First-principles data

crystal; symmetry; theory; E_ads(H) on an anion [eV]
alpha-NaVO2(10-1) surface; -; r2SCAN+U; 0.60
BaNi4O8(0001) surface; R-3m, No. 166; r2SCAN+U; -1.50